Calculated properties

1. MgCdHg2S4 in Pm: DFT-PBEsol formation energy per atom -0.61 eV per atom
2. tetragonal CaPbTe$_{2}$ in P4/mmm: DFT-HSE06 formation energy per atom -1.15 eV per atom
3. trigonal MgZn$_{3}$S$_{2}$Se$_{2}$ in P3m1: DFT-r2SCAN formation energy per atom -1.07 eV per atom
4. clinopyroxene magnesium metagermanate: MACE-MPA-0 (machine-learned potential) formation energy per atom -2.31 eV per atom [lab value: MgGeO3 (phase not stated): formation enthalpy -1208.3 kJ/mol, or -2.5046 eV/atom (298 K)]
5. monoclinic LiAg$_{2}$In$_{3}$O$_{6}$ in C2/m: MACE-MPA-0 (machine-learned potential) formation energy per atom -1.37 eV per atom
6. orthorhombic Sr$_{2}$AgGa$_{3}$ in Pmm2: optB88-vdW (remark: doubtful: it relaxed to a cell whose proportions differ from the given one's by over 8%) formation energy per atom -0.48 eV per atom
7. LiNbO3-type magnesium titanate: DFT-PBEsol formation energy per atom -3.02 eV per atom [lab value: MgTiO3 (R-3): formation enthalpy -1573.6 kJ/mol]
8. cubic HfCu$_{4}$Zn in F-43m: PBEsol+SOC formation energy per atom -0.17 eV per atom
9. rhombohedral In$_{3}$Al$_{2}$SbAs$_{4}$ in R3m: DFT-r2SCAN formation energy per atom -0.39 eV per atom
10. hexagonal Ti$_{4}$GeC$_{2}$Sb in P-6m2: optB88-vdW formation energy per atom -0.80 eV per atom
11. rhombohedral Ir$_{4}$Bi$_{4}$TeSe$_{3}$ in R3: mBEEF formation energy per atom -0.22 eV per atom
12. orthorhombic CaLaRhNi in Amm2: DFT-PBEsol formation energy per atom -0.37 eV per atom
13. rhombohedral BaRu$_{2}$Cd in R-3m: PET-OMat-S (machine-learned potential) formation energy per atom 0.33 eV per atom
14. monoclinic scandium(III) selenide in P2$_{1}$/m: DFT-r2SCAN formation energy per atom -1.95 eV per atom
15. CdGaF6 in R-3: DFT-HSE06 (remark: doubtful: it includes the strain energy of another functional's geometry) formation energy per atom -2.02 eV per atom
16. KNa2SbSeS3 in Cm: DFT-PBEsol formation energy per atom -0.82 eV per atom
17. tetragonal LiSc$_{2}$AuO$_{2}$Te$_{2}$ in P-4m2: revTPSS (remark: doubtful: it includes the strain energy of another functional's geometry) formation energy per atom -1.85 eV per atom
18. GaAl3 in C2/m: DFT-HSE06 formation energy per atom 0.03 eV per atom
19. orthorhombic Cd$_{4}$BeSe$_{2}$Te$_{3}$ in Imm2: BEEF-vdW formation energy per atom -0.46 eV per atom
20. tetragonal Rh$_{2}$Pd$_{3}$ in I4/mmm: PET-OMat-S (machine-learned potential) formation energy per atom 0.07 eV per atom
21. rhombohedral Y$_{2}$SiBr$_{2}$ in R-3m: rVV10 formation energy per atom -1.56 eV per atom
22. Ba3Mg3Sb2AsH3 in R3: LAK formation energy per atom -0.85 eV per atom
23. tetragonal TiTaAgAl$_{5}$ in P4/mmm: DFT-r2SCAN formation energy per atom -0.19 eV per atom
24. BaAgBiSe3 in P21/m: DFT-HSE06 formation energy per atom -0.99 eV per atom